| Formula | Case | Theory | Remark | Result |
|---|---|---|---|---|
| gas-phase reaction Ga(NMe2)3 + H2S → Ga(NMe2)2(SH) + HNMe2 | - | transition-state theory on CCSD(T)//PBE0-D3(BJ) | not checked against measurements; the reactants first form a complex; the barrier from the reactants' complex may be much higher | log10 of the rate per molecule in s⁻¹ under 100 Pa of the co-reactant (200 °C) 2.1; log10 of the rate per molecule in s⁻¹ under 100 Pa of the co-reactant (300 °C) 2.2; log10 of the rate per molecule in s⁻¹ under 100 Pa of the co-reactant (400 °C) 2.2 |
| amorphous HfO2 with 6.7×10¹⁴ OH/cm² | reaction O-H* + Ru(tmm)(CO)3 → O-Ru(CO)3(tmm·H)* (Ru(tmm)(CO)3 = tricarbonyl(trimethylenemethane)ruthenium) at a full inhibitor layer of butylphosphonic acid (bound by BuPO3H2 + OH* → PC4H10O3* + H2O; 3.3 per nm²), cell footprint 1.19 nm², gas pressure set to 10 Pa | transition-state theory on rev-vdW-DF2//r2SCAN+rVV10 | not checked against measurements; a higher saddle may lie on the way; from a constrained structure, not a true saddle; one patch of a glass that a learned potential made; the product can fall back, so it assumes a further step that takes 1 s; with estimated vibrations | log10 of the net rate per site in s⁻¹, ignoring competing reactions (150 °C) -28.9; log10 of the net rate per site in s⁻¹, ignoring competing reactions (250 °C) -24.0; log10 of the net rate per site in s⁻¹, ignoring competing reactions (350 °C) -22.2 |
| zircon-type hafnium(IV) silicate | O vacancy, total magnetic moment 0 μB for q = 0 and 1 μB for q = -1 | DD-r2SCAN | one charge is never the lowest (negative U); such values missed their lab check | vertical emission energy if radiative (electron capture at charge 0) 0.38 eV; vertical photoionization energy (electron release from charge -1) 3.14 eV; vertical emission energy if radiative (hole capture at charge -1) 5.44 eV; vertical photoionization energy (hole release from charge 0) 8.20 eV |
| gaseous MoH(CO) | name: carbonylhydridomolybdenum | r2SCAN-D4//ωB97X-D3(BJ) | - | electronic energy of the quartet relative to the sextet 0.10 eV |